Calculated properties

When a C substitutional on B (C_B) in YNi4B [P6/mmm] (x_C = 25%) is calculated with TPSS, the average DOS within approximately ±0.4 eV of the Fermi level is 0.557 states/eV per atom. When a 2D sheet of HfZr3Se8 [R-3m] (1-layer slab) is calculated with HISS+SOC, the conduction-band effective mass is 0.35 m_0. We ran r²SCAN+D3(BJ)-ATM+SOC on a Cd substitutional on Al (Cd_Al) (13-fold site) in Ti6Ir7Al16 [Fm-3m] (on 1 of 16 sublattice sites) (remark: doubtful) and found that its average DOS within approximately ±0.4 eV of the Fermi level is 0.532 states/eV per atom. We ran optB86b-vdW on PtGaGe (110) [F-43m] (10.5-Å-thick slab) and found that its electron work function is 4.9 eV.